First-principles data

* Rb$_{2}$CdF$_{4}$ [I4/mmm, #139]: r2SCAN meta-GGA electron band mass 0.51 m₀
* TaVRh6 [P4/mmm], neutral H interstitial, 32-atom cell, from the pure elements: DFT (PBEsol) E$_{f}$ 0.04 eV
* stannite copper cadmium germanium selenide [I$\bar{4}$2m, #121], Ga on the Ge site, 1 in every 4 substituted: DFT (PBEsol) energy of substitution -0.67 eV
* V3Ga2, (100) film, about 10 Å thick, with Zn for the outermost Ga: DFT (PBEsol) mean nearest-neighbour distance 2.465 Å, vertical distance between the top and bottom atoms 8.919 Å, nearest-neighbour distance from a substitution site to the rest of the slab 2.499 Å
* Mn$_{2}$CoZn, film with its surfaces parallel to the (110) planes, film thickness ~8 Å: DFT (PBEsol) (remark: doubtful) lattice parameter along the a axis 4.018 Å, b 5.682 Å, mean nearest-neighbour distance 2.396 Å, vertical distance between the top and bottom atoms 7.288 Å
* RbMgSbBr$_{6}$ [P312, #149], (11$\bar{2}$0) surface plane, d$_{slab}$ = 7.1 Å: HSEsol (remark: doubtful: it includes the strain energy of another functional's geometry) surface energy 0.10 J/m^2
* Ga$_{2}$Al$_{4}$N$_{3}$As$_{3}$ [P3m1, #156], Hg on the Al site (next to 4 As), 1 in every 12 substituted: r2SCAN+SOC energy of substitution 1.73 eV
* Zr6PdIn [I4/mmm]: DFT (PBEsol) (remark: without LO-TO splitting) highest optical phonon frequency at Γ 209 cm-1
* HfMo3Se2Te6 [P3m1], Cl substituting for Te (site 5 of 6), 1 in 24: r2SCAN+rVV10 energy of substitution -0.20 eV
* RuNi$_{3}$Si$_{4}$ [R3, #146], neutral vacant Si site (next to 5 Ni, 2 Ru and 6 Si), 32-atom supercell, referenced to the pure elements: r2SCAN meta-GGA E$_{f}$ 0.50 eV
* TaMnCo$_{2}$ [Fm$\bar{3}$m, #225]: vdW-DF-C09 calculated band gap 0.00 eV
* TiB [Cmcm], (100) surface, 4.9 Å film: r2SCAN meta-GGA surface energy 3.46 J/m^2
* MgZn$_{7}$S$_{5}$Se$_{3}$ [Cm, #8], As on the S site (site 3 of 5), 1 in every 10 substituted: r2SCAN+D3(BJ)-ATM (remark: doubtful) M$_{tot}$ per cell 0.333 Bohr magnetons, largest atomic spin magnetic moment 0.103 Bohr magnetons
* Pb$_{3}$O$_{4}$ (red lead) [P4$_{2}$/mbc, #135], Bi on the Pb site (6-fold site), 1 in every 12 substituted: r2SCAN meta-GGA calculated max. energy gap near E$_{F}$ 0.458 eV, calculated occupied-unoccupied gap 0.026 eV; vs measured: undoped Pb3O4 (red lead, P42/mbc): band gap = 2.25 eV
* CsBr$_{2}$F [P4/mmm, #123]: mTASK electron band mass 0.51 m₀
* Sc$_{5}$SbSe$_{4}$ [Immm, #71], (010) surface plane, d$_{slab}$ = 9.7 Å: HSE06 hybrid DFT (remark: doubtful: it includes the strain energy of another functional's geometry) surface energy 0.86 J/m^2
* YZrGe [I4/mmm], (100) surface, 8.2 Å film: vdW-DF3-opt1 (remark: doubtful: it includes the strain energy of another functional's geometry) surface energy 1.68 J/m^2
* NaBTiO$_{4}$ [I$\bar{4}$, #82], (100) surface plane, d$_{slab}$ = 7.4 Å: r2SCAN+D3(BJ)-ATM surface energy 2.02 J/m^2
* CrIr$_{2}$Rh [I$\bar{4}$m2, #119], (100) surface plane, d$_{slab}$ = 5.6 Å: r2SCAN meta-GGA mean nearest-neighbour distance 2.603 Å, slab thickness between the outermost nuclei 3.801 Å, minimum distance between any two atoms 2.564 Å
* Tl$_{2}$Cu$_{2}$GeTe$_{4}$ [Fmm2, #42], (110) surface plane, d$_{slab}$ = 8.3 Å: HISS VBM depth below vacuum 5.78 eV
* CdZn$_{6}$Te$_{7}$ [R3m, #160]: HSE06 hybrid DFT (remark: doubtful: it includes the strain energy of another functional's geometry) formation enthalpy -0.60 eV/atom
* ZnSn$_{2}$ [I4/mcm, #140], Ga on the Zn site, 1 in every 8 substituted: DFT (PBEsol) average DOS within approximately ±0.4 eV of the Fermi level 0.437 states/eV per atom
* Co4Pt3Ni [Immm], (010) surface, 3.7 Å film: r2SCAN meta-GGA total magnetic moment per atom 1.37 μB/atom
* Sc6ZrS8 [Fm-3m], neutral S vacancy (5-fold site), 30-atom cell, from the pure elements: HSE06 hybrid DFT (remark: doubtful: it includes the strain energy of another functional's geometry) E$_{f}$ 4.07 eV
* Ca$_{2}$Mg$_{3}$La [P4/mmm, #123], neutral vacant Ca site, 72-atom supercell, referenced to the pure elements: PET-OMat-S (machine-learned potential) E$_{f}$ 1.37 eV
* BaIrGa$_{2}$ [R$\bar{3}$m, #166]: PET-OMat-S (machine-learned potential) (remark: without LO-TO splitting) highest optical phonon frequency at Γ 192 cm-1
* Ba2Pt8As [Cm], neutral Pt vacancy (next to 1 As and 7 Pt), 33-atom cell: SG4 average DOS within approximately ±0.4 eV of the Fermi level 0.577 states/eV per atom
* Ba3SnN [P63/mmc], (11-20) surface, 7.6 Å film: DFT (PBEsol) work function Φ 2.29 eV
* Fe3B2 [P4/mbm], Co substituting for Fe (4-fold site), 1 in 24: DFT (PBEsol) average DOS within approximately ±0.4 eV of the Fermi level 0.794 states/eV per atom, near-E$_{F}$ spin polarization -20.22 %, M$_{tot}$ per cell 39.66 Bohr magnetons, largest atomic spin magnetic moment 1.889 Bohr magnetons
* YLu$_{7}$N$_{4}$Bi$_{4}$ [I$\bar{4}$2m, #121]: DFT (PBEsol) formation enthalpy -1.31 eV/atom
* WMoSe$_{2}$Te$_{2}$, neutral vacant Te site in a sheet, 36 atoms/cell: DFT-LDA (remark: doubtful) electron affinity (EA) 4.36 eV
* RbCuMnTe2 [Imm2], neutral Te-on-Mn antisite, 30-atom cell: DD-RSH-CAM calculated max. energy gap near E$_{F}$ 1.149 eV, calculated occupied-unoccupied gap 1.149 eV, M$_{tot}$ per cell 5 Bohr magnetons, largest atomic spin magnetic moment 4.549 Bohr magnetons